Calculated properties

PdSb$_2$ (palladium diantimonide) (Pa$\bar{3}$); PBEsol; formation energy: -0.38 eV per atom
TaAs (tantalum arsenide) (I4$_1$md), (110)-oriented surface, 7.3 Å thick film; PW91; work function: 4.27 eV
WMoSe4 (P-6m2); r²SCAN+D3(BJ); volume: 20.5 Å³ per atom
InGaS$_2$ (R3m), two-dimensional structure, 1 ML; HSE06@PBE (remark: doubtful); ionization energy: 7.06 eV
MgZnO$_2$ (Pmc2$_1$); PET-OMat-S+D3(BJ) (machine-learned potential); volume: 12.0 Å³ per atom
In (indium) (Im$\bar{3}$m), (111)-oriented surface, 14.3 Å thick film; r²SCAN+rVV10; computed band gap: 0.00 eV; vs experimental value: bulk In (phase not stated): band gap 0 eV (a metal, no gap)
MnBi$_2$Se$_2$Te$_2$ (R$\bar{3}$m), two-dimensional structure, 2L; LDA; ionization energy: 4.83 eV
Ga$_2$CS (11$\bar{2}$0) surface (R3m), 3.5 Å thick film; PBE+D3(BJ); ionization energy: 5.45 eV
SnSi$_5$ (010) surface (Imm2), 5.9 Å slab, dangling bonds saturated with H; PBEsol; ionization energy: 4.34 eV
FeNiB$_2$ (010) surface (Amm2), 8.4 Å thick film; PBE; density of states within about 0.2 eV of the Fermi level: 0.544 states/eV per atom; spin polarisation near the Fermi level: -22.60 %; largest spin moment on one atom: 1.706 μB
KCuS2 (Cmcm), (100) surface, 8.1 Å film; PBEsol; surface energy: 0.21 J/m²
TiGeO$_4$ (Cmmm); r2SCAN; mean electronic relative permittivity: 5.380; long-wavelength refractive index (mean over directions): 2.319
SrCaSn2O6 (Fm-3m); rigid-ion Morse (force field); elastic Debye temperature: 562.0 K
Hf$_3$CN$_2$ (P2$_1$/m); revTPSS; density of states within about 0.4 eV of the Fermi level: 0.253 states/eV per atom
AlN (aluminum nitride) (Fm$\bar{3}$m), (001)-oriented surface, 8.1 Å thick film; LDA; ionization energy: 5.01 eV; vs experimental value: AlN (P63mc): ionisation energy 9.5 eV (air-exposed epitaxial film, unchanged after sputter and anneal, synchrotron ARUPS)
AgSn$_2$ (110) surface (I4/mmm), 11.4 Å thick film; PBEsol; mean distance to the nearest neighbour: 2.888 Å; distance between the film's outermost nuclei: 9.287 Å; shortest distance between two atoms: 2.854 Å